Calculated properties

With GGA-PBEsol, we obtain for TaNbAu8Ag2 [P4/mmm] (-1.5% uniaxial strain along [001]) a volume of 17 Å³/atom. With HSE, we obtain for Ta5WRu4 [P4/mmm] (remark: without LO-TO splitting) a highest zone-center phonon frequency of 212 cm-1. With Tersoff (force field), we obtain for ordered Si0.5Ge0.5 [P-4m2] (+1.5% (100) biaxial strain) a volume of 22 Å³/atom. Calculations on GeSb4S7 [P-3m1] with DFT-LDA yield a formation energy of -0.3 eV/atom. Calculations on GaGeTe3 [P21/m] with GGA-PBEsol yield a formation energy of -0.1 eV/atom. Calculations on In2GaAs3 [C2/m] (-2% biaxial strain in the (001) plane) with r²SCAN yield a calculated band gap of 0.0 eV. Calculations on Ti4MnSe8 [R-3m] with GGA-PBEsol yield a formation energy of -1.0 eV/atom. Calculations on SrCa2Pd9 [R-3m] with r²SCAN (remark: doubtful: it includes the strain energy of another functional's geometry) yield a formation energy of -0.6 eV/atom.